First-principles data

crystal  case  theory  remark  average adsorption energy per adsorbate at a coverage of 4.3 nm⁻² (negative if bound) [eV]
adlayer of vtms on Al/Cu-terminated θ-CuAl2(101)  1.41 nm² cell, vtms: vinyltrimethylsilane, SiC5H12  RPBE//rev-vdW-DF2  not checked against measurements; the surface itself rearranges; a forced packing, past saturation  1.98